compound  symmetry  functional  result
FrK$_2$As  Fm$\bar{3}$m, no. 225  r²SCAN  K$_0$ 16 GPa
B$_2$SF$_4$  C2, no. 5  the RPA on formation and cohesion (on r2SCAN's orbitals)  ACFDT-RPA formation energy -2.32 eV/atom; RPA cohesive energy 4.72 eV/atom